Q: What does PBEsol ΔSCF on r²SCAN+rVV10 geometries give for a surface Ti atom (bonded to 5 N, and to N of the adsorbate; 0.2 Å above the adsorbate-free surface's top heavy atom) beside the adsorbed product of the step Hf(NEtMe)4 → Hf(NEtMe)3* + NEtMe* on clean (100)-oriented TiN surface (surface coverage 0.86 nm⁻²) (remark: its lab check passed, but had no case like this; the product may have lower forms)?
A: The Ti 2p3/2 CLS relative to the substrate component is 0.41 eV.

Task: estimate the HSE06 on r²SCAN geometries result for an O atom (bonded to 2 In and 2 Ga at 1.91 to 2.42 Å) in low-density a-InGaZnO$_{4}$ model with ρ = 5.24 g·cm⁻³ (quenched, defect-free, sample ID 5) (remark: such values missed their lab check; a learned potential made the glass).
Answer: ¹⁷O C_Q 3.56 MHz